First-principles data

| formula | case | method | remark | absolute IR intensity A per cell (E ∥ surface, both directions summed) [km/mol] |
|---|---|---|---|---|
| Si0.5Ge0.5(100), with OH on each dimer's Si and H on its Ge, on alternate sides of the row | band of the Si-O stretch of OH bonded to Si (mixed with the motion of the slab's own bonds; bend of OH bonded to Si; the higher in wavenumber of 2 such; one mode per cell), supercell cross-section 1.2 nm² | GGA-PBEsol | not checked against measurements; one random arrangement of the alloy; rough, from few k-points | 3.0 |